Calculated properties

acetic acid adsorbed on hydroxylated α-Al2O3(0001), with 5.1 terminal OH and 5.1 bridging OH per nm², undissociated, 0.73 molecules/nm² | ωB97M-V//r2SCAN+rVV10 (remark: not checked against measurements; a bond of the surface opens) | adsorption energy (negative if bound): -1.42 eV
ordered Ga0.75Al0.25P in P-43m, #215, chromium replacing aluminum (Cr(Al)), chemically ordered alloy | HSE06 hybrid DFT (remark: less sure for a partly filled d or f shell; a charge may not be stable; this method missed its lab check) | transition level above valence band (-1/-2): 2.09 eV | transition level below conduction band (-1/-2): 0.20 eV
HCOO adsorbed on Rh(211) precovered with 1.7 (Cp) per nm², 1.78 nm² cell | RPBE//rev-vdW-DF2 (remark: the same calculation in rev-vdW-DF2 missed its lab check on clean surfaces; the search may have missed a lower arrangement of the layer) | formation energy (against H2O(g), CH4(g) and H2(g)): 1.42 eV
I abstraction by adsorbed Al(CH3CH(CH2)CH3)3 from CuI* on Al/Cu-terminated η2-CuAl(001) (lattice axes ordered b < c < a), forming Al(CH3CH(CH2)CH3)3I* and Cu* | harmonic transition-state theory on RPBE//rev-vdW-DF2 (remark: a pose with a barely broken bond is lower; only an estimate, as no saddle converged) | log10 of the forward rate constant in s⁻¹ (200 °C, per site at unit coverages): -0.4 | log10 of the forward rate constant in s⁻¹ (300 °C, per site at unit coverages): 1.8 | log10 of the forward rate constant in s⁻¹ (400 °C, per site at unit coverages): 3.3
zinc-blende InP in F-43m, interstitial Pt, neutral | GGA-PBEsol (remark: from a small supercell, whose images affect the defect strongly; rough, as an atom is too loosely held to be harmonic) | on-site force constant of Pt (softest direction): 2.5 eV/Å² | on-site force constant of Pt (intermediate direction): 4.8 eV/Å² | on-site force constant of Pt (stiffest direction): 4.8 eV/Å²
(NH2 + H)/GaN(10-10) at full coverage (one NH2 atop each surface Ga, one H atop each surface N), band of the Ga-N stretch of NH2 bonded to Ga (4 modes per cell) at the reacting site before the step N-H* + HfCl4 → N-HfCl3* + HCl, 1.0 nm² surface cell | rev-vdW-DF2 (remark: not checked against measurements) | infrared intensity (per cell, field normal to the surface): 58 km/mol
wurtzite zinc monoxide, selenium replacing oxygen (Se(O)), charge-neutral | r2SCAN + T-matrix (remark: not checked against measurements) | lowest resonant phonon-scattering frequency (sharp or broad, from the scattering phase shifts): 2.2 THz
amorphous In-Ga-Zn-O (In:Ga:Zn = 1:1:4), In atom (bonded to 5 O; 3.78 Å from the defect) at an O vacancy holding one H (charge -1; as H on metal; the missing O was bonded to 1 In and 3 Zn; nearest metals Zn at 1.7 Å, Zn at 1.9 Å, Zn at 2.0 Å, In at 2.4 Å and Zn at 3.6 Å) | HSE06 on r2SCAN geometries (remark: such values missed their lab check, which had only other elements; a learned potential made the glass; it may ionize in a larger cell; metals trap two of the electrons, and in HSE06 such forms are almost never as stable as charge +1; includes a lasting rearrangement of the glass) | quadrupole coupling C_Q of ¹¹⁵In: -159 MHz
pristine ruthenium (0001) substrate, Cl atom (bonded to P) of intact adsorbed PCl3, 0.99 nm⁻² coverage | RPBE ΔSCF on r2SCAN+rVV10 geometries (remark: its lab check passed, but had no case like this; at best metastable, as a reacted form is lower) | core-level Cl 2p3/2 binding energy (from the Fermi level, calibrated to one measured line): 199.04 eV
W at the coincidence interface of Rh(111) with bcc Ta(110), substituting on the most open Rh site, one solute atom per 0.75 nm², matched at 6:5 surface cells, rotated by 19.5°, Ta strained by -0.4% and -2.4% | r2SCAN meta-GGA (remark: not checked against measurements; an idealized interface, with no sites tried inside the Ta) | segregation energy from a substitutional site in bulk Rh (negative if bound): 1.05 eV
diamond cubic elemental silicon, calcium interstitial (Ca(i)), charge 0, spin 1, about C3v symmetry, nucleus: Si with 4 Si at 2.31 to 2.49 Å and 1 Ca at 2.56 Å, 2.56 Å from the atom with the most spin, mean of 3 alike | r2SCAN on HSE06 geometries (remark: probably depends on the cell's size; the isotropic part lacks core polarization) | isotropic ²⁹Si hyperfine coupling a: -41.0 MHz | axial ²⁹Si hyperfine coupling b (A∥ = a + 2b): -1.19 MHz
InGaZnO4 in P2/m, Li on Zn's site next to N on O's site, with its cations ordered, on the O site with 2 Ga + 2 Zn neighbours at a mean 2.03 Å, net spin 0 μB at charge 0 and 1 μB at charge -1, in a metastable form at charge 0 | r2SCAN meta-GGA (remark: one charge is never the lowest (negative U); a lower electronic state was found; one charge would lose its carrier to a band; such barriers missed their lab check, and real ones can be far lower) | classical capture barrier from the configuration-coordinate curves (electron capture at charge 0): 0.93 eV | Marcus capture barrier (electron capture at charge 0): 1.54 eV | classical capture barrier from the configuration-coordinate curves (hole capture at charge -1): 0.29 eV | Marcus capture barrier (hole capture at charge -1): 0.28 eV
Sn-substituted Pca2₁ ZrO2, 6.25% of cation sites, (111) thin film, in-plane biaxial strain -2%, one Zr30Sn2O64 quasirandom supercell, homogeneous ferroelectric switching with the path passing through the tetragonal polymorph | GGA-PBEsol (remark: not checked against measurements) | energy of the reversed state relative to the start, with the dopants left in place: -3.1 meV per formula unit | spontaneous polarization (half the charge switched along c): 57.0 μC/cm²
diamond-cubic germanium in Fd-3m, #227, boron interstitial (B(i)), in the q = -1 charge state | r2SCAN meta-GGA (remark: rough, as its electronic state depends on the k-points) | on-site force constant of B (softest direction): 7.6 eV/Å² | on-site force constant of B (intermediate direction): 7.9 eV/Å² | on-site force constant of B (stiffest direction): 20.5 eV/Å²
cubic yttrium sesquioxide in Ia-3, #206, germanium replacing yttrium (Ge(Y)), yttrium site having 6 oxygen neighbours, mean distance 2.28 Å, excess of spin-up over spin-down worth 1 μB at charge 0 and 0 μB at charge -1 | HSE06 hybrid DFT (remark: one charge is never the lowest (negative U)) | mass-weighted displacement ΔQ between the charge states (0/-1): 5.40 amu^½ Å | largest displacement of an atom between the charge states (0/-1): 0.64 Å
amorphous HfO2 on amorphous SiO2, Hf atom (bonded to 6 O at 1.94 to 2.23 Å; 4.2 Å from the defect's centre; 1.1 Å into the amorphous HfO2 from the interface) at interstitial O (charge -2; 1.4 Å into the amorphous SiO2 from the interface) in a stack | r2SCAN ΔSCF on HSE06 geometries (remark: atoms' shifts narrowly missed their lab check; one small model of the interface; includes a wider rearrangement of the stack; a lower structure may be missing; the frozen core made Hf's shifts 21% too large in test molecules) | core-level Hf 4f binding-energy shift (relative to the mean line inside the amorphous HfO2 without the defect): -0.57 eV
threefold-coordinated Ga atom with one dangling bond and three N neighbours, near the interface between Al2O3 and Al0.25Ga0.75N(0001), 0.9 Å into the Al0.25Ga0.75N from interface 1, the Ga face, (0001), of Al0.25Ga0.75N against Al2O3, total charge 0, reaction: Ga-H + NH3 → Ga-NH2 + H2 | HSE06 hybrid DFT (remark: one path at one site in one model; an end point may not be fully relaxed; not checked against measurements) | reverse barrier: 0.64 eV
bare TiN (100) substrate, N atom (bonded to 2 C and Zr, and to Ti of the surface; N-C 1.46 to 1.47 Å, N-Zr 2.33 Å, N-surface Ti 2.26 Å; one of 2 alike) of intact adsorbed ZrCp(NMe2)3, 0.86 nm⁻² coverage | RPBE ΔSCF on r2SCAN+rVV10 geometries (remark: not checked against measurements; the hole is probably overscreened in this small cell) | core-level N 1s binding-energy shift (relative to N bonded to 2 C and Zr in gaseous ZrCp(NMe2)3, a mean over 3 such atoms, after adding the adsorbate-free surface's work function): -1.16 eV
displacement of H2O from [Al(H2O)6]³⁺ by C6H15NO3 to form [Al(C6H15NO3)(H2O)5]³⁺ in aqueous solution, ligand, in any protonation state: triethanolamine | r2SCAN-D4/SMD//B3LYP-D4 with 12 explicit outer waters (remark: the same calculation in ωB97M-V/SMD missed its lab check; the method's mean absolute error on like measurements is 2.9 log units) | log10 of the binding constant at 25 °C: 7.6
thermal atomic layer deposition of MoSi2 from Mo(CO)6 followed by Si2Cl6 and then H2 on the Mo/Si-terminated (110) surface of tetragonal MoSi2, doses: 10 Pa for 2 s then 100 Pa for 10 s then 100 Pa for 10 s, with 5 s purges | a mean-field microkinetic model on optB88-vdW//rev-vdW-DF2 (worse than guessing on published processes) (remark: this model missed its lab check; growth from the precursor alone may be false; the model has no sink for the precursor's carbon, so any that stays limits growth; some by-products' volatility is assumed; unlimited, CVD-like growth from an endless supply of gas, with solid C favoured; the precursor alone deposits more if its residues can form a compound) | net Mo growth per cycle (300 °C): 3.6 atoms/nm² | net Si growth per cycle (300 °C): 7.2 atoms/nm²
rock-salt-structured MgO with Mg-site Be substitution (8 in 16 f.u.), minimum-energy configuration among those sampled, fully optimized, I41/a symmetry, a ≤ b ≤ c in pseudocubic notation | PBEsol on r2SCAN+rVV10 geometries (remark: not checked against measurements; the rock-salt cell is probably only metastable; the rock-salt cell is far from its ideal form) | mean Born effective charge of Mg along a: 1.82 e | mean Born effective charge of Mg along b: 1.98 e | mean Born effective charge of Mg along c: 1.98 e | mean Born effective charge of Be along a: 1.87 e | mean Born effective charge of Be along b: 1.76 e | mean Born effective charge of Be along c: 1.76 e
4H-carborundum, lithium replacing carbon (Li(C)), 4H, C k site, +1 charge state, off-center Li, resembling a vacancy–interstitial pair, free-carrier scattering neglected, defect concentration 1×10²⁰ cm⁻³ | r2SCAN + T-matrix and Boltzmann transport (remark: this method missed its lab check on dopants that give free carriers) | mean phonon-defect scattering rate from the mass change alone (2 THz): 0.0023 ns⁻¹ | mean phonon-defect scattering rate from the mass change alone (3 THz): 0.011 ns⁻¹ | mean phonon-defect scattering rate from the mass change alone (4 THz): 0.036 ns⁻¹ | mean phonon-defect scattering rate from the mass change alone (6 THz): 0.19 ns⁻¹ | mean phonon-defect scattering rate from the mass change alone (8 THz): 0.71 ns⁻¹ | mean phonon-defect scattering rate from the mass change alone (12 THz): 1.4 ns⁻¹
ordered Hf0.5Zr0.5O2 in Pc, #7, fluorine–titanium complex (F(O)–Ti(Hf)), polar orthorhombic phase, Hf and Zr in alternate (001) planes, charge -1, spin 1, on the O site with 2 Hf and 1 Zr at a mean 2.11 Å, about C1 symmetry, nucleus: Ti with 6 O at 2.16 to 2.40 Å and 1 F at 2.19 Å, part of the defect and with the most spin | DD-PBE0 on HSE06 geometries (remark: transition-metal guests' couplings missed their lab check; the orbital term is left out, and may be large) | axial ⁴⁷Ti hyperfine coupling b (A∥ = a + 2b): -2.41 MHz
Pr-substituted m-phase HfO2 (P21/c) with a Pr cation fraction of 18.8% and a compensating O-vacancy fraction of 4.69%, zero stress, one Hf26Pr6O61 special quasirandom structure (SQS) | DFT-LDA (remark: not checked against measurements) | shortest edge of the pseudocubic cell: 5.149 Å | middle edge of the pseudocubic cell: 5.202 Å | longest edge of the pseudocubic cell: 5.271 Å